Task: estimate the r²SCAN result for CsCu4Se3 (P4/mmm).
Answer: volume 21 Å³/atom

Q: What does r²SCAN give for chlorine in an interstitial position (Cl_i) in zirconium titanium gallium carbide (Zr2Ti2GaC3) (P63/mmc) (remark: with one Ga atom pushed out of its site)?
A: The volume that one added Cl atom takes up is 10.8 Å³.

Q: What does r²SCAN give for silicon in an interstitial position (Si_i) in Sc-Rh-Al compound ScRhAl5 (P4/mmm)?
A: The change of the cell's net moment with one Si atom added is 0.00 μB.

Task: estimate the derived from HSE06, and from the study of doping limits (r2SCAN, against HSE06's band edges) result for CuAu-I ordered In0.5Ga0.5As.
Answer: span between the two doping limits 2.19 eV